r2SCAN meta-GGA run on Rb2Tl2ZnF6 in #12 finished: r²SCAN bandgap excluding SOC = 4.02 eV
r2SCAN meta-GGA run on NiSbAs in #10 finished: colour parameter L* = 82, a* = -1, CIE 1976 b* coordinate = 0.00, CIELAB chroma C* = 1
r2SCAN meta-GGA run on ScNi2Ir in #123 finished: net magnetic moment μ = 0.24 μB per atom
r2SCAN+rVV10 shifted to the HSE06 gap run on Ba3PrInS6 in #167 finished: long-wavelength refractive index = 2.34, electronic contribution to the dielectric constant = 5.48, refractive index at 589 nm = 2.47, Δn(λ → ∞) = 0.094, Δn at 589 nm = 0.122, V-number = 14
r2SCAN meta-GGA run on LaPt2Al in #194 finished: Re εr at 633 nm wavelength = -3.5, imaginary relative permittivity (2nk) at 633 nm = 11
r2SCAN meta-GGA run on ScVFe4 in #216 finished: absorption cross section per unit volume of a small sphere in water from 400 to 700 nm = 15 μm²/μm³, absorption cross section per unit volume of a small sphere in water from 700 to 1350 nm = 3.4 μm²/μm³
HSE06 hybrid DFT run on NiPtS4 in C2/m finished: calculated VBM–CBM gap = 0.00 eV
r2SCAN+U run on LiNi2P3O10 in #11 finished: VB1–VB2 splitting in the spin channel of the VBM = 0.05 eV
r2SCAN meta-GGA run on MgV2Ni9 in #123 finished: V 3d PDOS per atom integrated over occupied states = 3.9, EF-referenced center of mass of the occupied V 3d partial DOS = -3.14 eV, Ni 3d PDOS per atom integrated over occupied states = 8.9, EF-referenced center of mass of the occupied Ni 3d partial DOS = -2.44 eV
r2SCAN meta-GGA run on CaCo2GeC in #63 finished: G-modulus = 76.8 GPa, modulus of elasticity = 194 GPa, Poisson ratio = 0.27, crystal density = 5.95 g/cm3, bulk modulus = 138 GPa, universal anisotropy factor AU = 0.22
r2SCAN meta-GGA run on K2TmPuO6 in #225 finished: formation energy from the elements = -2.77 eV/atom
r2SCAN meta-GGA run on ScNiZnAl in #216 finished: formation energy from the elements = -0.50 eV/atom
r2SCAN+rVV10 run on HfSnCl6 in #163 finished: conduction-band effective mass parallel to the ab plane = 8.1 m₀, electron effective mass along [001] = 21 m₀
r2SCAN meta-GGA run on ErPdAl in P-62m finished: plasma frequency ωp = 4.48 eV, Fermi-surface rms average of vF = 4.97 ×10⁵ m/s, electrical resistivity times electron MFP = 13.0 ×10⁻¹⁶ Ω m², ħω_p,min = 3.75 eV, max. plasma freq. = 5.67 eV, product of resistivity and electron mean free path along the most favourable axis = 8.33 ×10⁻¹⁶ Ω m²
r2SCAN meta-GGA run on Nb6Al7 in #166 finished: worst-axis ρ0λ = 16.2 ×10⁻¹⁶ Ω m²
r2SCAN meta-GGA run on Hf2RuAu3 in P4mm finished: density of electronic states at εF = 0.20 per eV per atom